Calculated properties

compound & space group & system & experiment & theory & remark & result \\
\hline
MnGe$_{2}$ & I4/mcm, tetragonal & - & - & CHGNet 0.3.0 (machine-learned potential) & - & lowest optical phonon at the zone centre (negative if imaginary) -33.25 cm⁻¹ \\
Si7C6Ge & Imm2 & +1.6% uniaxial strain along [001] & - & GGA-PBE & - & longest distance from C to its first shell of neighbours 1.984 Å; mean transverse strain -0.436 % \\
LaTi$_{2}$SbO$_{6}$ & Cm, monoclinic & - & - & SevenNet-l3i5 (machine-learned potential) & - & volume 13 Å³ per atom \\
Pb2SeSO6 & Pm & +1% biaxial strain in the (010) plane & - & GGA-PBEsol & - & volume 15 Å³ per atom \\
In4NPAs2 & Cm & - & - & LDA & without LO-TO splitting & highest zone-center phonon frequency 459 cm⁻¹ \\
half-Heusler IrMnSb & F$\bar{4}$3m, cubic & (111) plane strained biaxially by +2.25% & unstrained IrMnSb (C1_b half-Heusler, F-43m): saturation moment per atom = 1.27 μB & GGA-PBEsol & - & net magnetic moment 1.0 μB per atom \\
silica (SiO$_{2}$) & I4$_{1}$/amd, tetragonal & - & - & GGA-PBE & - & energy relative to the I4/mmm structure 232.0 meV/atom \\
calcium selenate (CaSeO$_{4}$) & F$\bar{4}$3m, cubic & - & - & SevenNet-l3i5 (machine-learned potential) & - & volume 17 Å³ per atom \\
MoGePt & I4mm, tetragonal & - & - & MACE-MPA-0 (machine-learned potential) & doubtful: it relaxed to a cell whose proportions differ from the given one's by over 8% & formation energy -0.1 eV per atom \\
strontianite (SrCO3) & Pnma & - & static permittivity = 8.85 (strontianite, at 1 MHz) & GGA-PBEsol & - & static dielectric constant 8 \\
ordered MoS$_{0.5}$Se$_{1.5}$ & Pmn2$_{1}$, orthorhombic & (001) plane strained biaxially by -1.6% & - & MACE-MPA-0+D3(BJ) (machine-learned potential) & - & energy relative to the unstrained cell 7.951 meV/atom; mean in-plane stress, positive in tension -4.153 GPa \\
BaAl$_{2}$SnO$_{6}$ & P4/mmm, tetragonal & - & - & MACE-MPA-0 (machine-learned potential) & - & lowest optical phonon at the zone centre (negative if imaginary) -165.8 cm⁻¹ \\